Q: What does r2SCAN meta-GGA give for La2PdIn8 [P4/mmm]?
A: The calculated band gap E_g is 0.0 eV.